Calculated properties

Within transition-state theory on HSE06-D3(BJ)//r2SCAN+rVV10, the reaction OH* + iPrOH → OiPr* + H2O (iPrOH = isopropanol) on a-Al$_{2}$O$_{3}$ slab with 7.2 surface OH per nm² (1.11 nm² cell, gas at 10 Pa) (remark: r2SCAN+rVV10 missed its lab check on sticking probabilities; one patch of a glass that a learned potential made; the slab has a lower form) is found to have an activation energy of the reaction from the adsorbed state, from the local Arrhenius slope at 250 °C of 0.91 eV, a log10[k(250 °C)/s⁻¹] for the adsorbed precursor state reacting of 3.5, a log10 of the back-reaction rate constant in s⁻¹ at 250 °C of 7.5 and a log10 of the reaction probability per surface collision at 250 °C of -3.5.

O inserted interstitially at a Σ3 symmetric tilt grain boundary in BCC Mo (boundary plane (111), tilt axis [1-10]) (one O atom per 0.17 nm² of boundary, pulled along its normal at 0 K with the lateral lattice held, 30-site bicrystal 4.5 Å across at its narrowest with boundaries 14 Å apart) was studied in PBEsol (remark: not checked against measurements; usually a few % past an instability), where its theoretical strength σ$_{th}$ (maximum normal stress in tension) equals 24.4 GPa.

Within ωB97M-V//r2SCAN+rVV10, SiH2(NEt2)2 adsorbed on amorphous SiO2 with 4.1 Si-CH3 per nm² (coverage 0.69 per nm², intact) (remark: not checked against measurements; one small patch, and a learned potential made the glass) is found to have an adsorption energy (negative if bound) of -0.84 eV.

Within scalar-relativistic CCSD(T), a free pair of neutral calcium and bismuth atoms (lowest electronic state found, relative to the separate atoms) (remark: not checked against measurements; lacks spin-orbit coupling, which matters here) is found to have a pair potential V(r) at r = 1.8 Å of 11.30 eV, a pair potential V(r) at r = 2 Å of 5.529 eV and a pair potential V(r) at r = 2.2 Å of 2.573 eV.

the reactant complex of the gas-phase protolysis NbI5 + CH3OH → Nb(CH3O)I4 + HI (singlet) was studied in ωB97X-D3(BJ), where its distance between the H and I atoms that become bonded in the reaction equals 2.66 Å and its Mayer bond order of the new H–I bond made by the reaction equals 0.04.

Within r2SCAN ΔSCF, a Ga atom (neighbours O at 1.86, 1.89 and 1.90 Å; H at 1.53 Å; nearest metal In at 2.96 Å; 1.53 Å from the defect) at an O vacancy holding two H (charge 0; as two H on metals; the missing O was bonded to 3 In and 1 Ga; nearest metals Ga at 1.9 Å, In at 2.3 Å, In at 2.6 Å, In at 2.6 Å and Ga at 3.3 Å) in non-crystalline In–Ga–Zn oxide with [In]:[Ga]:[Zn] = 2:1:2 (remark: not checked against measurements; a learned potential made the glass) is found to have a ΔE$_{B}$(Ga 2p) with respect to the pristine-film Ga average of 0.20 eV.

Within r2SCAN, the recoil ejection of Cu from the surface of clean Cu(100) (kick along the outward normal to the Cu atom, which has 8 Cu-Cu bonds to the surface and is outermost, 1.01 nm² cell at 0 K) (remark: this method missed its lab check on differences between elements' cohesive energies) is found to have a neutral Cu removal energy at frozen geometry of 4.54 eV.

the polar Pca2₁ phase of Hf$_{0.5}$Zr$_{0.5}$O$_{2}$ with 12.5 cat.% Al and 12.5 cat.% Ta (stress-free, one quasi-random Hf12Zr12Al4Ta4O64 cell) was studied in HSE06 on r2SCAN+rVV10 geometries (remark: not checked against measurements), where its calculated E$_{gap}$ (counting any defect levels) equals 5.24 eV.

Within transition-state theory on ωB97M-V//r2SCAN+rVV10, the reaction N-H* + BCl3 → N-BCl2* + HCl on amorphous Si3N4 with 4.3 NH2 and 4.3 NH per nm² (1.16 nm² cell, gas at 10 Pa) (remark: r2SCAN+rVV10 missed its lab check on sticking probabilities; includes a surface proton's move; its edge-sharing tetrahedra may be unusually reactive; one patch of a glass that a learned potential made; the adsorbed by-product has given its proton to another atom; the slab has a lower form) is found to have a log10 of the net turnover frequency in s⁻¹ at 150 °C, neglecting competing reactions of 3.9, a log10 of the net turnover frequency in s⁻¹ at 250 °C, neglecting competing reactions of 4.3, a log10 of the net turnover frequency in s⁻¹ at 350 °C, neglecting competing reactions of 4.3 and a log10 of the net turnover frequency in s⁻¹ at 450 °C, neglecting competing reactions of 4.3.

Within r2SCAN with HSE06 band edges, O-site H (H$_{\mathrm{O}}$) in quartz-type germanium(IV) oxide (in the growth that favours it most, with chemical potentials relative to the elements of -0.71 eV for H and -2.64 eV for O) (remark: not checked against measurements) is found to have an E$_{f}$(q = +1, E$_{F}$ = E$_{VBM}$) of -1.82 eV, an E$_{f}$(q = 0, E$_{F}$ = E$_{VBM}$) of 2.43 eV and an E$_{f}$(q = -1, E$_{F}$ = E$_{VBM}$) of 6.96 eV.

the gas-phase DEA reaction H$_{2}$S + e⁻ → SH + H⁻ was studied in PBE0-D3(BJ)//ωB97X-D3(BJ) (remark: not checked against measurements), where its thermochemical reaction threshold ΔE(0 K) equals 3.17 eV.

the aqueous half-reaction [WO2(OH)2(H2O)2] + e⁻ ⇌ [WO(OH)4(H2O)]⁻ was studied in PBE0-D3(BJ)/SMD//B3LYP-D4 with no outer waters and a literature proton hydration energy (remark: the same calculation in ωB97M-V/SMD missed its lab check; the method's mean absolute error on like measurements is 0.38 V), where its standard reduction potential vs. SHE equals -0.86 V.

a free pair of neutral lithium and iron atoms (lowest electronic state found) was studied in scalar-relativistic r2SCAN, where its energy of the next electron configuration found above the lowest at 1.2 Å separation equals 0.79 eV, its energy of the next electron configuration found above the lowest at 1.4 Å separation equals 0.84 eV, its energy of the next electron configuration found above the lowest at 1.5 Å separation equals 0.67 eV, its energy of the next electron configuration found above the lowest at 1.6 Å separation equals 0.52 eV, its energy of the next electron configuration found above the lowest at 1.8 Å separation equals 0.32 eV and its energy of the next electron configuration found above the lowest at 2 Å separation equals 0.19 eV.

Within r2SCAN on r2SCAN+rVV10 geometries, the reaction Hf-O + NH3 → Hf-NH2 + H-O of one molecule with one Hf-O bond in glassy HfSiO$_{4}$ (at one 1.97 Å bond picked for a low transition state and for a low product, with the attacked Hf bonded to 6 O, and the leaving O to 2 Hf at an angle of 107° to the bond) (remark: not checked against measurements; a learned potential made the glass; other bonds change too; the search is unsure in glasses with a metal) is found to have an E(pre-reaction complex) − E(empty glass) − E(free molecule) of -1.48 eV.

Within ωB97X-D3(BJ), gaseous WMe4⁺ (doublet, cation of: tetramethyltungsten) is found to have a central atom–ligand distance d(W–C) of 2.042 Å, a minimum bond angle θ(C–W–C) of 107 degrees and a largest ∠C–W–C of 111 degrees.

free-electron attachment to gas-phase Sb(SH) producing the atomic antimony anion and neutral SH was studied in PBE0-D3(BJ)//ωB97X-D3(BJ) (remark: not checked against measurements), where its thermochemical reaction threshold ΔE(0 K) equals 1.39 eV.